* elementary step SiBr* + * → Br* + Si* on Mo(110) with 14.3 Si/nm² pre-adsorbed, 1.12 nm² surface supercell: rev-vdW-DF2 (remark: the surface itself rearranges; a lower path, on which other bonds change too, may exist) Si-Br separation at the saddle point for the dissociating bond 2.78 angstrom, ν‡ (magnitude of the imaginary frequency, fixed slab) 60 cm-1, transition-state net Bader charge of the adsorbate -0.50 e, ZPE difference between transition state and initial state -0.02 eV
* dissociation of adsorbed SiBr3I into adsorbed SiBr2I and adsorbed Br on the Si-terminated (021) surface of C49-TiSi2 (indexed with a < c < b): rev-vdW-DF2 Si-Br separation at the saddle point for the dissociating bond 2.57 angstrom, ν‡ (magnitude of the imaginary frequency, fixed slab) 40 cm-1, transition-state net Bader charge of the adsorbate -0.40 e, ZPE difference between transition state and initial state -0.01 eV
* SiBrCH3(ads) → SiCH3(ads) + Br(ads) on Si-terminated Mo3Si(110): rev-vdW-DF2 Si-Br separation at the saddle point for the dissociating bond 2.87 angstrom, ν‡ (magnitude of the imaginary frequency, fixed slab) 126 cm-1, transition-state net Bader charge of the adsorbate -0.33 e, ZPE difference between transition state and initial state -0.02 eV
* decomposition of adsorbed SiBr3 to adsorbed SiBr2 and adsorbed Br on silicon-terminated TiSi(210) (indexed with b < c < a): rev-vdW-DF2 Si-Br separation at the saddle point for the dissociating bond 3.01 angstrom, ν‡ (magnitude of the imaginary frequency, fixed slab) 74 cm-1, transition-state net Bader charge of the adsorbate -0.84 e, ZPE difference between transition state and initial state -0.01 eV
* the reaction SiH3Br* → SiH3* + Br* on Si-terminated TaSi2(10-12): rev-vdW-DF2 (remark: it probably has a faster way to split) Si-Br separation at the saddle point for the dissociating bond 2.47 angstrom, ν‡ (magnitude of the imaginary frequency, fixed slab) 128 cm-1, transition-state net Bader charge of the adsorbate -0.19 e, ZPE difference between transition state and initial state -0.03 eV
* SiBrCl3(ads) → SiCl3(ads) + Br(ads) on Si-terminated NbSi2(10-12): rev-vdW-DF2 Si-Br separation at the saddle point for the dissociating bond 2.36 angstrom, ν‡ (magnitude of the imaginary frequency, fixed slab) 87 cm-1, transition-state net Bader charge of the adsorbate -0.24 e, ZPE difference between transition state and initial state -0.02 eV
* SiBr3CH3* → SiBr2CH3* + Br* on the Si-terminated tetragonal WSi2(112) surface: rev-vdW-DF2 Si-Br separation at the saddle point for the dissociating bond 2.35 angstrom, ν‡ (magnitude of the imaginary frequency, fixed slab) 52 cm-1, transition-state net Bader charge of the adsorbate -0.27 e, ZPE difference between transition state and initial state -0.03 eV